formula; symmetry; theory; r2SCAN full-QHA average linear CTE at 300 K [×10⁻⁶ K⁻¹]; magnitude of negative relative to positive mode contributions to the thermal expansion coefficient at 300 K (r2SCAN) [%]
half-Heusler YPdSb; F-43m, No. 216; r2SCAN; 11.5; 0.0